Formula; System; Theory; Remark; Transition level below conduction band (0/-1) [eV]; Transition level above valence band (0/-1) [eV]
N on O's site in amorphous Ga-Zn oxide (Ga:Zn = 5:1); at an O site originally bonded to Ga at 1.84 Å, Ga at 1.86 Å, Ga at 2.01 Å; DD-PBE0; "a learned potential made the glass; not checked against measurements, and a related check on crystals missed; a single hole may be bound too weakly; one site in one model; may include the glass's own relaxation"; 1.70; 3.18